Relaxed structures from a DFT study of HfCp2Cl2 adsorbed on bare RuO2(110)

They can include metastable forms and reference structures, such as a clean host or a free molecule. Learned potentials proposed many of the starting structures, and made any amorphous part.

A slab (C10Cl2H10HfO72Ru36, net moment 9.7 μB), relaxed in r2SCAN+rVV10 with the first 36 atoms held:
131
Lattice="11.253 0 0 -4.1649 10.4539 0 0 0 30" pbc="T T F"
O 0 0 5
O 8.683 1.742 5
O 6.114 3.484 5
O 3.544 5.227 5
O 0.975 6.969 5
O -1.594 8.711 5
O 2.367 0.725 6.229
Ru 4.341 0.871 6.229
Ru 9.967 0.871 6.229
O 6.316 1.017 6.229
O -0.202 2.467 6.229
Ru 1.772 2.613 6.229
Ru 7.398 2.613 6.229
O 3.747 2.759 6.229
O 8.481 4.21 6.229
Ru -0.797 4.356 6.229
Ru 4.829 4.356 6.229
O 1.177 4.501 6.229
O 5.911 5.952 6.229
Ru 2.26 6.098 6.229
Ru 7.886 6.098 6.229
O -1.392 6.244 6.229
O 3.342 7.694 6.229
Ru -0.31 7.84 6.229
Ru 5.316 7.84 6.229
O 7.29 7.986 6.229
O 0.773 9.436 6.229
Ru -2.879 9.582 6.229
Ru 2.747 9.582 6.229
O 4.721 9.728 6.229
O 0 0 7.457
O 8.683 1.742 7.457
O 6.114 3.484 7.457
O 3.544 5.227 7.457
O 0.975 6.969 7.457
O -1.594 8.711 7.457
O 4.339 0.875 8.102
O 1.769 2.617 8.102
O -0.793 4.349 8.107
O 7.894 6.09 8.1
O 5.312 7.843 8.103
O 2.746 9.592 8.103
Ru 5.636 0.004 9.331
Ru 3.052 1.745 9.322
Ru 0.486 3.481 9.338
Ru 9.169 5.226 9.337
Ru 6.614 6.958 9.318
Ru 4.016 8.724 9.325
O 1.977 0.144 9.368
O 6.709 1.6 9.385
Ru 8.682 1.744 9.424
O -0.595 1.885 9.392
O 4.141 3.339 9.39
Ru 6.117 3.485 9.424
O 8.09 3.631 9.385
O 1.568 5.08 9.383
Ru 3.544 5.226 9.413
O 5.518 5.371 9.382
O -1 6.82 9.369
Ru 0.974 6.97 9.408
O 2.946 7.117 9.378
O 7.69 8.561 9.374
Ru -1.589 8.71 9.406
O 0.385 8.859 9.363
O 5.114 10.31 9.39
Ru -4.161 10.451 9.409
O 4.329 0.862 10.545
O 5.314 7.834 10.513
O 1.771 2.61 10.585
O -0.8 4.348 10.586
O 7.894 6.081 10.575
O 2.723 9.597 10.581
O 0.965 6.972 11.33
O -1.566 8.711 11.329
O -4.113 10.452 11.343
O 8.682 1.743 11.36
O 6.126 3.5 11.362
O 3.514 5.215 11.354
Ru 4.343 0.875 12.395
Ru 1.771 2.609 12.441
Ru -0.804 4.341 12.446
Ru 5.334 7.824 12.352
O 6.275 1.056 12.478
O 5.902 5.956 12.519
Ru 7.892 6.095 12.474
O 7.284 7.972 12.507
Ru 2.774 9.573 12.522
O 4.763 9.692 12.52
Ru 10.015 0.816 12.596
O -0.204 2.457 12.638
Ru 7.39 2.599 12.588
O 3.749 2.755 12.626
O 8.49 4.187 12.625
Ru 4.799 4.388 12.608
O -1.386 6.213 12.59
O 3.384 7.682 12.553
O 0.785 9.468 12.599
O 2.399 0.738 12.673
O 1.145 4.478 12.653
Ru 2.235 6.108 12.665
Ru -0.301 7.843 12.658
Ru -2.848 9.555 12.67
O 3.494 5.267 13.77
O 0.988 7.017 13.804
O -1.577 8.69 13.806
O -4.121 10.378 13.769
O 8.596 1.534 13.891
O 6.15 3.589 13.97
H 3.15 9.096 14.319
C 2.865 10.164 14.563
Cl 7.745 6.332 14.856
C 8.077 0.756 14.964
H 8.94 0.248 15.422
H 0.89 9.645 15.372
C 1.751 10.302 15.379
Hf 7.069 4.029 15.636
H 4.421 5.667 15.828
Cl 9.496 3.833 15.864
C 7.347 1.553 16.041
C 6.135 0.909 16.274
H 4.23 3.124 16.562
C 5.052 5.182 16.561
H 7.921 1.957 16.874
C 4.959 3.826 16.938
H 5.452 1.135 17.081
H 6.486 6.769 17.175
C 6.147 5.75 17.258
C 6.004 3.559 17.862
C 6.736 4.751 18.059
H 6.205 2.623 18.357
H 7.606 4.867 18.687

A slab (C10Cl2H10HfO72Ru36, net moment 10.2 μB), relaxed in r2SCAN+rVV10 with the first 36 atoms held:
131
Lattice="11.253 0 0 -4.1649 10.4539 0 0 0 30" pbc="T T F"
O 0 0 5
O 8.683 1.742 5
O 6.114 3.484 5
O 3.544 5.227 5
O 0.975 6.969 5
O -1.594 8.711 5
O 2.367 0.725 6.229
Ru 4.341 0.871 6.229
Ru 9.967 0.871 6.229
O 6.316 1.017 6.229
O -0.202 2.467 6.229
Ru 1.772 2.613 6.229
Ru 7.398 2.613 6.229
O 3.747 2.759 6.229
O 8.481 4.21 6.229
Ru -0.797 4.356 6.229
Ru 4.829 4.356 6.229
O 1.177 4.501 6.229
O 5.911 5.952 6.229
Ru 2.26 6.098 6.229
Ru 7.886 6.098 6.229
O -1.392 6.244 6.229
O 3.342 7.694 6.229
Ru -0.31 7.84 6.229
Ru 5.316 7.84 6.229
O 7.29 7.986 6.229
O 0.773 9.436 6.229
Ru -2.879 9.582 6.229
Ru 2.747 9.582 6.229
O 4.721 9.728 6.229
O 0 0 7.457
O 8.683 1.742 7.457
O 6.114 3.484 7.457
O 3.544 5.227 7.457
O 0.975 6.969 7.457
O -1.594 8.711 7.457
O 4.34 0.87 8.098
O 1.772 2.611 8.098
O -0.803 4.357 8.102
O 7.88 6.1 8.11
O 5.32 7.835 8.11
O 2.751 9.577 8.102
Ru 3.056 1.74 9.323
Ru 0.486 3.482 9.317
Ru 9.16 5.231 9.334
Ru 4.04 8.703 9.334
Ru 1.461 10.451 9.317
O 1.974 0.143 9.381
O 6.708 1.593 9.372
Ru 8.682 1.74 9.409
O -0.596 1.886 9.375
O 4.138 3.336 9.379
Ru 6.113 3.481 9.413
O 8.086 3.629 9.379
O 1.568 5.079 9.373
Ru 3.541 5.225 9.415
O 5.517 5.37 9.388
O -1.002 6.822 9.378
Ru 0.973 6.967 9.413
Ru 6.6 6.967 9.354
O 2.948 7.112 9.38
O 7.683 8.564 9.386
Ru -1.595 8.709 9.416
O 0.379 8.855 9.377
O 5.114 10.305 9.377
Ru 7.087 10.452 9.414
O -0.796 4.353 10.549
O 2.743 9.581 10.55
O 4.341 0.868 10.562
O 1.77 2.611 10.562
O 7.882 6.099 10.596
O 5.318 7.835 10.596
O 11.249 0 11.34
O 8.681 1.736 11.335
O 6.112 3.472 11.337
O 3.531 5.224 11.341
O 0.971 6.963 11.341
O -1.591 8.704 11.344
Ru 4.338 0.866 12.412
Ru 1.77 2.607 12.412
Ru -0.792 4.344 12.396
Ru 2.735 9.582 12.396
Ru 7.886 6.088 12.484
Ru 5.309 7.838 12.485
O 2.376 0.736 12.613
O 6.301 0.994 12.622
O -0.193 2.478 12.619
O 3.731 2.737 12.613
O 8.508 4.204 12.556
Ru 4.829 4.359 12.629
O 1.164 4.478 12.629
O 5.916 5.96 12.586
O -1.388 6.209 12.574
O 3.33 7.718 12.568
O 7.278 7.965 12.597
O 0.779 9.448 12.625
Ru -2.887 9.568 12.638
O 4.688 9.722 12.564
Ru 9.954 0.865 12.652
Ru 7.406 2.608 12.652
Ru 2.255 6.103 12.663
Ru -0.311 7.824 12.661
O 11.243 0.007 13.764
O 8.681 1.738 13.785
O 6.117 3.468 13.758
O 3.538 5.23 13.772
O 0.973 6.964 13.795
O -1.594 8.698 13.773
Cl 8.08 5.858 15.014
Cl 5.087 8.021 15.016
H 5.227 4.295 15.498
H -3.883 9.844 15.703
H -1.832 8.197 16.071
C 5.308 4.766 16.465
H 3.534 6.084 16.536
Hf 6.578 6.93 16.615
C 7.547 9.244 16.586
C -2.625 8.367 16.784
C 4.424 5.712 17.019
H 7.211 3.909 17.228
C 6.368 4.566 17.383
C 6.688 9.144 17.714
H 5.763 9.684 17.851
C -2.813 7.706 18.027
C 4.947 6.127 18.268
C 6.148 5.397 18.5
H -2.156 6.965 18.459
C 7.256 8.219 18.616
H 4.502 6.846 18.939
H 6.777 5.468 19.373
H 6.849 7.936 19.574

A slab (C10Cl2H10HfO72Ru36, net moment 4.9 μB), relaxed in rev-vdW-DF2 with the first 36 atoms held:
131
Lattice="11.316 0 0 -4.1882 10.5124 0 0 0 30.168" pbc="T T F"
O 0 0 5.028
O 8.732 1.752 5.028
O 6.148 3.503 5.028
O 3.564 5.256 5.028
O 0.981 7.008 5.028
O -1.603 8.76 5.028
O 2.38 0.729 6.264
Ru 4.365 0.876 6.264
Ru 10.023 0.876 6.264
O 6.351 1.023 6.264
O -0.203 2.481 6.264
Ru 1.782 2.628 6.264
Ru 7.439 2.628 6.264
O 3.768 2.775 6.264
O 8.528 4.234 6.264
Ru -0.802 4.38 6.264
Ru 4.856 4.38 6.264
O 1.184 4.526 6.264
O 5.944 5.985 6.264
Ru 2.273 6.132 6.264
Ru 7.93 6.132 6.264
O -1.4 6.279 6.264
O 3.361 7.737 6.264
Ru -0.312 7.884 6.264
Ru 5.346 7.884 6.264
O 7.331 8.031 6.264
O 0.777 9.489 6.264
Ru -2.895 9.636 6.264
Ru 2.762 9.636 6.264
O 4.747 9.783 6.264
O 0 0 7.499
O 8.732 1.752 7.499
O 6.148 3.503 7.499
O 3.564 5.256 7.499
O 0.981 7.008 7.499
O -1.603 8.76 7.499
O 4.372 0.885 8.163
O 1.788 2.637 8.16
O -0.794 4.384 8.162
O 7.944 6.133 8.156
O 5.349 7.894 8.156
O 2.762 9.652 8.16
Ru 0.005 0.011 9.449
O 1.987 0.148 9.412
O 6.754 1.614 9.449
Ru 3.078 1.763 9.378
O -0.603 1.901 9.43
O 4.176 3.371 9.45
Ru 0.496 3.507 9.38
O 8.134 3.65 9.425
O 1.59 5.124 9.438
Ru -2.094 5.262 9.382
O 5.554 5.395 9.417
O -0.999 6.875 9.435
Ru 0.983 7.016 9.445
Ru 6.653 6.998 9.362
O 2.962 7.159 9.412
O 7.734 8.626 9.436
Ru -1.6 8.767 9.447
Ru 4.042 8.782 9.372
O 0.381 8.907 9.412
O 5.148 10.384 9.445
Ru 1.479 10.509 9.389
Ru 8.732 1.762 9.467
Ru 6.156 3.506 9.464
Ru 3.571 5.264 9.45
O 5.335 7.863 10.535
O 4.374 0.885 10.596
O 1.787 2.635 10.619
O -0.805 4.377 10.602
O 7.931 6.109 10.623
O 2.753 9.642 10.633
O 0.066 0.062 11.388
O 8.742 1.8 11.424
O 6.185 3.549 11.417
O 3.572 5.292 11.393
O 1.004 7.044 11.371
O -1.572 8.804 11.374
Ru 5.384 7.924 12.389
O 4.827 9.799 12.422
Ru 4.404 0.908 12.47
Ru 1.806 2.664 12.507
Ru -0.783 4.414 12.473
Ru 7.964 6.188 12.545
O 7.333 8.07 12.503
O 6.367 1.059 12.606
O 3.8 2.787 12.629
O 1.179 4.537 12.61
O 5.967 6.055 12.619
O -1.374 6.292 12.572
O 0.785 9.553 12.635
Ru 2.812 9.673 12.648
O 2.431 0.795 12.669
Ru 10.075 0.874 12.65
O -0.182 2.531 12.679
Ru 7.454 2.662 12.665
O 8.571 4.264 12.695
Ru 4.857 4.448 12.655
Ru 2.276 6.18 12.675
O 3.429 7.786 12.654
Ru -0.284 7.923 12.668
Ru -2.86 9.673 12.677
O 3.522 5.251 13.763
O 0.982 7.02 13.805
O -1.589 8.776 13.777
O -4.165 10.508 13.789
O 8.648 1.599 13.993
O 6.23 3.722 14.046
H 4.536 9.128 14.671
C 3.691 9.82 14.65
C 2.369 9.451 14.91
C 8.091 0.765 15.037
Cl 7.979 6.662 14.977
H 1.994 8.43 14.99
C 5.849 0.106 15.444
C 6.7 1.148 15.523
Hf 6.892 4.619 15.645
H 4.184 6.175 15.678
H 4.803 0.095 15.756
H 8.808 0.812 15.881
H 6.435 2.118 15.924
H 4.018 3.566 16.193
C 4.776 5.651 16.426
Cl 8.86 3.62 16.497
C 4.688 4.261 16.695
C 5.781 6.199 17.273
H 6.095 7.24 17.292
C 5.654 3.948 17.695
H 5.85 2.966 18.119
C 6.317 5.152 18.059
H 7.131 5.239 18.774

A slab (C10Cl2H10HfO72Ru36, net moment 7 μB), relaxed in vdW-DF2 with the first 36 atoms held:
131
Lattice="11.6063 0 0 -4.2956 10.7821 0 0 0 30.942" pbc="T T F"
O 0 0 5.157
O 8.956 1.797 5.157
O 6.306 3.593 5.157
O 3.655 5.391 5.157
O 1.006 7.188 5.157
O -1.644 8.985 5.157
O 2.441 0.748 6.425
Ru 4.477 0.898 6.425
Ru 10.28 0.898 6.425
O 6.514 1.049 6.425
O -0.208 2.545 6.425
Ru 1.828 2.695 6.425
Ru 7.63 2.695 6.425
O 3.865 2.846 6.425
O 8.747 4.342 6.425
Ru -0.822 4.493 6.425
Ru 4.981 4.493 6.425
O 1.214 4.642 6.425
O 6.097 6.139 6.425
Ru 2.331 6.29 6.425
Ru 8.134 6.29 6.425
O -1.436 6.44 6.425
O 3.447 7.936 6.425
Ru -0.32 8.086 6.425
Ru 5.483 8.086 6.425
O 7.519 8.237 6.425
O 0.797 9.732 6.425
Ru -2.969 9.883 6.425
Ru 2.833 9.883 6.425
O 4.869 10.034 6.425
O 0 0 7.691
O 8.956 1.797 7.691
O 6.306 3.593 7.691
O 3.655 5.391 7.691
O 1.006 7.188 7.691
O -1.644 8.985 7.691
O 4.482 0.907 8.373
O 1.831 2.702 8.371
O -0.817 4.492 8.373
O 8.145 6.286 8.367
O 5.486 8.092 8.362
O 2.832 9.898 8.369
Ru 3.155 1.805 9.624
Ru 0.507 3.594 9.627
Ru -2.148 5.394 9.629
Ru 6.822 7.176 9.605
Ru 4.146 9.004 9.611
Ru 1.515 10.78 9.633
Ru 0.004 0.009 9.693
O 2.039 0.152 9.659
O 6.924 1.653 9.693
Ru 8.954 1.805 9.715
O -0.618 1.95 9.679
O 4.28 3.451 9.69
Ru 6.312 3.595 9.713
O 8.343 3.743 9.678
O 1.625 5.25 9.676
Ru 3.66 5.395 9.691
O 5.697 5.534 9.666
O -1.027 7.045 9.673
Ru 1.007 7.194 9.691
O 3.037 7.342 9.658
O 7.931 8.841 9.674
Ru -1.641 8.99 9.691
O 0.392 9.136 9.657
O 5.276 10.646 9.685
O 5.474 8.069 10.813
O 4.483 0.905 10.883
O 1.831 2.7 10.904
O -0.826 4.487 10.89
O 8.14 6.266 10.903
O 2.82 9.888 10.903
O 0.058 0.047 11.678
O 8.954 1.825 11.728
O 6.334 3.625 11.722
O 3.646 5.406 11.677
O 1.014 7.215 11.665
O -1.617 9.012 11.664
Ru 5.516 8.105 12.707
Ru 4.499 0.918 12.8
Ru 1.837 2.714 12.832
Ru -0.816 4.506 12.806
O 4.939 10.03 12.771
O 6.513 1.072 12.946
O 6.104 6.186 12.928
Ru 8.155 6.323 12.861
O -1.424 6.43 12.934
O 7.512 8.252 12.852
Ru 2.873 9.901 12.919
O 2.48 0.798 13.008
Ru 10.324 0.867 12.989
O -0.208 2.572 13.019
Ru 7.632 2.71 12.997
O 3.887 2.852 12.984
O 8.78 4.346 13.023
O 1.195 4.635 12.974
Ru 4.958 4.553 12.985
Ru 2.325 6.321 13.016
O 3.508 7.973 12.963
Ru -0.308 8.112 13.012
O 0.806 9.788 12.986
Ru -2.943 9.899 13.021
O 3.618 5.422 14.133
O -4.273 10.751 14.146
O 1.014 7.212 14.16
O -1.639 8.991 14.152
O 8.835 1.597 14.39
O 6.382 3.818 14.46
H 4.626 9.389 15.05
C 3.778 10.053 15.114
C 8.266 0.757 15.449
Cl 8.075 6.767 15.435
H 2.136 8.643 15.51
C 2.5 9.659 15.464
C 6.86 1.122 15.941
C 6.052 0.042 15.957
Hf 6.907 4.723 16.121
H 4.424 6.7 16.237
H 5.022 0.009 16.284
H 8.968 0.825 16.293
H 6.566 2.102 16.254
H 3.814 4.107 16.299
C 4.849 5.978 16.917
C 4.52 4.594 16.951
Cl 8.849 3.676 17.08
C 5.822 6.227 17.936
C 5.313 3.984 17.967
H 5.296 2.941 18.248
H 6.277 7.181 18.155
C 6.102 5.001 18.587
H 6.817 4.849 19.379
